Simulation summary

Crystal & System & Method & Remark & Activation barrier relative to the adsorbed state [eV] & Transition-state energy referenced to the reactants at infinite separation [eV] \\
\hline
amorphous SiO$_{2}$ surface bearing 4.1 OH groups per nm² & reaction O-H* + GaMe3 → O-GaMe2* + CH4 (GaMe3 = trimethylgallium), A = 1.45 nm² per cell & ωB97M-V//r2SCAN+rVV10 & r2SCAN+rVV10 missed its lab check on barriers; one patch of a glass that a learned potential made; the slab has a lower form & 0.58 & -0.22 \\